First-principles data

scandium aluminum gallium nitride Sc4AlGaN6 (Pmmm, #47), 1 + 1 superlattice
functional: DFT (PBE)
remark: doubtful
mean electron mass: 0.35 m_e

SnTiSe4 (I-4)
functional: r2SCAN+rVV10
mean electron mass: 0.63 m_e

ordered Na0.5Li0.5Se (P63/mmc, #194)
functional: DFT (PBE)
mean electron mass: 0.31 m_e

Ge1 S3 Si1 Te1 (P1, #1), 1 + 1 superlattice
functional: GLLB-SC
mean electron mass: 0.88 m_e

BaPbHf2O6 (P4/mmm)
functional: r2SCAN meta-GGA
mean electron mass: 0.82 m_e

Br1 Cl1 Pd1 (Cc, #9), 1 + 1 superlattice
functional: PBE+rVV10L
mean electron mass: 0.66 m_e

Cd2MgZnS2Se2 (P3m1), 1 + 1 superlattice
functional: DFT (PBEsol)
mean electron mass: 0.13 m_e

As1 Ga4 P2 Sb1 (Cm, #8), 1 + 1 superlattice
functional: GLLB-SC
mean electron mass: 0.09 m_e